Simulation summary

wurtzite AlN (P63mc), Hf on Al's site, charge -1, spin 1, about Cs symmetry, nucleus: Al with 4 N at 1.84 to 1.91 Å, 5.25 Å from the atom with the most spin / HSE06 (remark: the ground state is unsure) / e²qQ/h of ²⁷Al: -3.27 MHz / ηQ: 0.89 / site spin magnetisation (Voronoi-cell integration): 0.019 electrons / s-orbital spin population in the atom's PAW sphere: 0.007 electrons / net p-electron spin within the atom's projector augmented-wave sphere: 0.007 electrons / Nd↑ − Nd↓ in the atom's PAW sphere: 0.002 electrons
alpha-Al2O3 (R-3c), N_{O}–Mg_{Al} center, charge -1, spin 1/2, about C1 symmetry, nucleus: Al with 1 N at 1.86 Å and 5 O at 1.86 to 2.01 Å, 1.86 Å from the atom with the most spin / DD-PBE0 on HSE06 geometries / e²qQ/h of ²⁷Al: -9.33 MHz / site spin magnetisation (Voronoi-cell integration): 0.000 electrons